Simulation summary

monoclinic P21/c phase of Hf0.5Zr0.5O2 with 1.56% uncompensated vacancies on the O sublattice, polar-phase (001) in-plane lattice, ε∥ = +2%, this phase in its lowest-energy epitaxial orientation, single quasirandom Hf16Zr16O63 supercell by r2SCAN+rVV10 → mean bond length of Zr 2.135 Å